crystal & space group & system & theory & remark & ΔEf [eV] \\
\hline
SnCdMgSiO6 & R3 & neutral cadmium-on-tin antisite (CdSn), 70-atom cell, from the pure elements & WC & doubtful: it includes the strain energy of another functional's geometry & 4.3 \\
VAlC2 & P63mc & neutral hydrogen at an interstitial site (H_{i}), 32-atom cell, from the pure elements & DFT-PBEsol & - & 0.1 \\
alpha-titanium(III) chloride & - & neutral titanium self-interstitial (Ti_{i}), 32-atom cell, Ti-rich & PBE+D3(BJ) & - & -0.8 \\
HfSSe & P-6m2 & neutral hafnium vacancy (VHf) (next to 6 Se), 24-atom cell, from the pure elements & DFT-PBE & doubtful: it includes the strain energy of another functional's geometry & 5.1 \\
zinc-blende SiGe & F-43m & neutral Ge-on-Si antisite, 32-atom cell, Ge-rich & DFT-r2SCAN & - & 0.0 \\
WMoN2 & P63/mmc & neutral W vacancy, under +0.75% of biaxial strain in the (0001) plane (on the ordered crystal's own axes), 32-atom cell, from the pure elements & SevenNet-0 (machine-learned potential) & - & 0.7 \\
Zn3GeO4 & R3m & neutral zinc vacancy (VZn) (3-fold site), 32-atom cell, from the pure elements & PET-MAD-S 1.6 (machine-learned potential) & doubtful: it includes the strain energy of another functional's geometry & 0.6 \\
K3Cl2Br & P-3m1 & neutral chlorine-on-bromine antisite (ClBr), 36-atom cell, from the pure elements & vdW-DF-cx & doubtful: it includes the strain energy of another functional's geometry & -0.3 \\
AlGa5P6 & Pm & neutral gallium vacancy (VGa) (site 4 of 5), 24-atom cell, from the pure elements & MACE-MPA-0 (machine-learned potential) & - & 2.8 \\
Ga5In3N8 & P3m1 & neutral indium-on-gallium antisite (InGa) (site 5 of 5), 48-atom cell, from the pure elements & WC & doubtful: it includes the strain energy of another functional's geometry & 1.1 \\
Ta2HfC3 & P-3m1 & neutral tantalum-on-hafnium antisite (TaHf), 24-atom cell, from the pure elements & DFT-r2SCAN & - & 1.1 \\
MoTe2 & - & neutral Mo vacancy in a sheet, 36-atom cell, Te-rich & DFT-PBE & - & 1.7 \\
Hf3CN2 & P-3m1 & neutral hafnium vacancy (VHf) (next to 3 C and 3 N), 24-atom cell, from the pure elements & PET-OMat-S (machine-learned potential) & - & 4.4 \\
CdInAlO4 & R3m & neutral O vacancy (site 3 of 4), 28-atom cell, from the pure elements & AM05 & doubtful: it includes the strain energy of another functional's geometry & 5.6 \\
Ge2BiSb3Te8 & P1 & neutral copper at an interstitial site (Cu_{i}), 28-atom cell, from the pure elements & DFT-r2SCAN & doubtful: it includes the strain energy of another functional's geometry & 0.6 \\
SnGe3Si2N8 & Pm & neutral silicon vacancy (VSi) (site 1 of 2), 28-atom cell, from the pure elements & PET-OMat-S (machine-learned potential) & - & 10.9 \\
Ge3SiO8 & C2 & neutral oxygen vacancy (VO) (site 3 of 4), 24-atom cell, from the pure elements & PBE+D3 & doubtful: it includes the strain energy of another functional's geometry & 3.9 \\
CaMg4O5 & R-3m & neutral Ca vacancy, 40-atom cell, from the pure elements & SevenNet-0 (machine-learned potential) & - & 6.5 \\
Ga4Te3S & P3m1 & neutral sulfur-on-tellurium antisite (STe) (site 3 of 3), under -2% of biaxial strain in the (0001) plane, 32-atom cell, from the pure elements & PET-OMAD-S+D3(BJ) (machine-learned potential) & - & -0.8 \\
SnMg4SiO8 & F-43m & neutral oxygen self-interstitial (O_{i}), 28-atom cell, from the pure elements & AM05 & doubtful: it includes the strain energy of another functional's geometry & 1.4 \\
Sn2InCuP4 & I-4 & neutral tin-on-copper antisite (SnCu), 32-atom cell, from the pure elements & DFT-PBEsol & - & 2.6 \\
GaAlP2 & P-4m2 & neutral Ga-on-P antisite, 32-atom cell, from the pure elements & revPBE & doubtful: it includes the strain energy of another functional's geometry & 3.5 \\
Hg2SeS & P-4m2 & neutral mercury-on-selenium antisite (HgSe), 32-atom cell, from the pure elements & DFT (LDA) & - & 1.6 \\
Mo3WS6Se2 & Cm & neutral sulfur vacancy (VS) (site 2 of 6), 24-atom cell, from the pure elements & WC & doubtful: it includes the strain energy of another functional's geometry & 3.3 \\